Calculated properties

Within MGGAC, Co2N (space group Pnnm) is found to have a density of states N(E) averaged over approximately EF ± 0.2 eV of 0.765 states/eV per atom.

Within SevenNet-l3i5 (machine-learned potential), Rb3TeO3F3 (space group R3) is found to have a ΔEf of -1.99 eV per atom.

Within SCAN, NaLi2CrO4 (space group I-42m) is found to have a magnetization M of 0.12 μB per atom.

Within GFN1-xTB (tight binding), Ge2Si3 (space group Imma) is found to have a volume per atom of 22.9 Å³ per atom.

CdKGeO3F (space group P-6m2) (using the KSrGeO3F cell parameters) was studied in PBEsol, where its theoretical band gap Eg equals 0.60 eV.

Within r2SCAN, Ba3SrAu2O (space group C2/m) (+0.5% uniaxial strain along [010]) is found to have an a of 7.284 Å, a cell parameter along the b axis of 16.99 Å, a lattice constant c of 4.979 Å, a density of 6.715 g/cm³, a mean nearest-neighbor separation of 2.885 Å and a shortest bond length from Sr to its first coordination sphere of 2.490 Å.

Within AM05, Cu6IrNi (space group P4/mmm) is found to have a density of states N(E) averaged over approximately EF ± 0.2 eV of 0.750 states/eV per atom.

Within OFR2, EuSe2 (space group I4/mmm) (remark: doubtful) is found to have a density of states N(E) averaged over approximately EF ± 0.2 eV of 1.611 states/eV per atom.